First-principles data

Task: estimate the HSE result for In on Se's site in free-standing monolayer 2H-WSe2 (remark: such values missed their lab check).
Answer: (+/0) defect level above the top of the valence band 0.63 eV, (+/0) defect level below the bottom of the conduction band 1.44 eV, (+1/0) charge transition level relative to the vacuum level -4.84 eV, (0/-) defect level above the top of the valence band 1.60 eV, (0/-) defect level below the bottom of the conduction band 0.48 eV and (0/-1) charge transition level relative to the vacuum level -3.88 eV

Q: What does RPBE//rev-vdW-DF2 give for the elementary step CH2CO* + * → CHCO* + H* on Pt(111)?
A: The activation energy (Ea) relative to the adsorbed reactant state is 0.85 eV and the ETS − E(gas-phase reactant) is -0.24 eV.

Q: What does GGA-PBEsol give for a 3-atom Mo cluster on Rh(111) (lowest form found, unreacted with the surface) (remark: the same calculation in r2SCAN+rVV10 missed its lab check)?
A: The energy gain per atom on clustering of isolated adatoms (positive if clustering is favorable) is 0.36 eV, the energy cost of splitting off one atom as an isolated adatom is 1.05 eV, the formation energy per atom relative to the bulk metal is 1.10 eV and the binding energy per atom relative to free atoms (positive = bound) is 6.02 eV.

Task: estimate the r2SCAN+rVV10 result for the reaction Zn(Me2amd)* + F* → Zn vacancy + ZnF(Me2amd)(g) (Me2amd = N,N'-dimethylacetamidinate) at a top Zn atom (originally bonded to 5 F) on ZnF2 (110) (surface area of 1.65 nm² per cell) (remark: not checked against measurements).
Answer: E_des(etch product) 4.16 eV

Task: estimate the r2SCAN+rVV10 result for Si(nPr)Cl3 adsorbed on W(110), with half a layer of O in threefold hollows (2×1) (molecular adsorption, coverage 0.88 nm⁻²) (remark: not checked against measurements; at best metastable, as a reacted form is lower in r2SCAN+rVV10).
Answer: E_ads (negative for stable adsorption) -0.79 eV

Q: What does transition-state theory on optB88-vdW//r2SCAN+rVV10 give for the reaction O-H* + HfCl4 → O-HfCl3* + HCl at a full inhibitor layer of ethanol (bound by EtOH + OH* → C2H5O* + H2O; 5.4 per nm²), less one molecule per cell, on a-Al2O3 with a surface OH coverage of 7.2 per nm² (10 Pa gas pressure, 1.11 nm² cell) (remark: not checked against measurements; one patch of a glass that a learned potential made; the slab has a lower form; with estimated vibrations)?
A: The Ea(from adsorbed state, 250 °C) in the Arrhenius rate law is 0.98 eV, the log10 of the first-order rate constant for reaction of the adsorbed species, in s⁻¹, at 250 °C is 3.7, the log10(k_rev/s⁻¹) at 250 °C is 11.9 and the decadic logarithm of the reaction probability per incident molecule at 250 °C is -0.1.

Task: estimate the transition-state theory on optB88-vdW//r2SCAN+rVV10 result for the reaction O-H* + Mo(NtBu)2(NMe2)2 → O-Mo(NtBu)2(NMe2)* + HNMe2 (Mo(NtBu)2(NMe2)2 = bis(tert-butylimido)bis(dimethylamido)molybdenum) at a full inhibitor layer of (dimethylamino)trimethylsilane (bound by SiMe3(NMe2) + H* → SiC3H9* + C2H7N; 2.8 per nm²), less one molecule per cell, on a-SiO2 with a surface OH coverage of 4.1 per nm² (10 Pa gas pressure, 1.45 nm² cell) (remark: not checked against measurements; one patch of a glass that a learned potential made; the slab has a lower form; with estimated vibrations).
Answer: Ea(from adsorbed state, 250 °C) in the Arrhenius rate law 0.14 eV, log10 of the first-order rate constant for reaction of the adsorbed species, in s⁻¹, at 250 °C 9.9, log10(k_rev/s⁻¹) at 250 °C 8.6 and decadic logarithm of the reaction probability per incident molecule at 250 °C -0.8

Task: estimate the a collision-limit estimate on ωB97M(2)//PBE0-D3(BJ) result for the gas-phase reaction AuMe3(NCMe) → AuMe3 + MeCN (NCMe: acetonitrile) (remark: not checked against measurements).
Answer: log10 of the upper limit to the high-pressure-limit rate constant (s⁻¹) at 200 °C 7.1, log10 of the upper limit to the high-pressure-limit rate constant (s⁻¹) at 300 °C 8.9 and log10 of the upper limit to the high-pressure-limit rate constant (s⁻¹) at 400 °C 10.1

Q: What does LDA on r2SCAN geometries give for the intrinsic stacking fault on (111) in ZnS (F-43m) (under 2% tensile biaxial strain in the plane) (remark: not checked against measurements)?
A: The planar fault energy is 22.8 mJ/m².

Task: estimate the B2GP-PLYP-D3(BJ)//ωB97X-D3(BJ) result for the dissociation of gaseous MoS into Mo and S atoms (remark: not checked against measurements).
Answer: BDE at 0 K 3.76 eV

Task: estimate the DD-PBE0 on HSE06 geometries result for a P–O defect pair (P_Si–O_N) in β-Si3N4 (charge -1, spin 1/2, on the N site with 3 Si at a mean 1.73 Å, about C1 symmetry, nucleus: Si with 4 N at 1.73 to 1.76 Å, 2.99 Å from the atom with the most spin) (remark: this charge is never the stable one; the isotropic part lacks core polarization).
Answer: isotropic part of the ²⁹Si hyperfine tensor -35.2 MHz and b(²⁹Si) (A∥ = a + 2b) -1.66 MHz

Q: What does optB88-vdW//rev-vdW-DF2 give for AlF3 adsorbed on the Mo (110) facet (remark: the same calculation in rev-vdW-DF2 missed its lab check on binding energies)?
A: The free energy of adsorption with harmonic vibrational contributions at 200 °C and 10 Pa is -0.75 eV, the free energy of adsorption with harmonic vibrational contributions at 300 °C and 10 Pa is -0.51 eV and the free energy of adsorption with harmonic vibrational contributions at 400 °C and 10 Pa is -0.27 eV.

Task: estimate the transition-state theory on r2SCAN+rVV10 result for bis(2,4-dimethylpentadienyl)ruthenium adsorbed on hydroxylated monoclinic ZrO2(-111), with 4.5 bridging OH per nm² (1.33 nm² cell) (remark: not checked against measurements).
Answer: Arrhenius desorption activation energy of the intact molecule at 250 °C 1.00 eV, log10 of the prefactor of molecular desorption in s⁻¹ at 250 °C 17.6, log10 of the molecular desorption rate constant in s⁻¹ at 150 °C 5.7, log10 of the molecular desorption rate constant in s⁻¹ at 250 °C 8.0, log10 of the molecular desorption rate constant in s⁻¹ at 350 °C 9.5 and log10 of the molecular desorption rate constant in s⁻¹ at 450 °C 10.6

Q: What does r²SCAN give for an interstitial H atom near the interface of a HfO2 layer on Si(001) (0.3 Å into the Si from interface 1, the upper (001) face of Si against HfO2, bonded to 1 O at charge +1, bonded to 2 Hf at charge -1) (remark: one site in one model; a lower state of another sort isn't counted; its depth differs with its charge; the same calculation in HSE06 missed its lab check)?
A: The effective correlation energy U for defect charge q = 0 is -3.03 eV.

Q: What does r2SCAN+rVV10 give for the etch step Cl2(g) → Cl (held as an anion, near the surface but with no covalent bond to it) + Cl (on the site's own Si and its neighbour Si), with the surface's Si-Si (the named bond) parted (the first reaction of Cl2 near the Si-Si dimer bond of (*Si)2(*SiCl)SiCl) on Si(100)(2×1)-Cl, one Cl atop each dimer atom (surface area of 1.18 nm² per cell)?
A: The Cl–Cl distance at the saddle point, bond broken by the reaction is 2.10 Å and the lower bound on the imaginary-mode wavenumber of the transition state is 85 cm^-1.

Q: What does r2SCAN ΔSCF give for a H–Al defect pair (H_i–Al_Ga) in wurtzite GaN (charge -1, atom: Ga with 1 H at 1.84 Å and 4 N at 1.97 to 2.03 Å, 1.8 Å from the defect) (remark: such values missed their lab check, which had only other elements)?
A: The ΔBE(Ga 2p) vs. defect-free bulk is -0.68 eV, the Ga 2p initial-state CLS vs. defect-free bulk is -0.67 eV and the final-state relaxation contribution to the Ga 2p BE shift from the perfect-lattice value is -0.01 eV.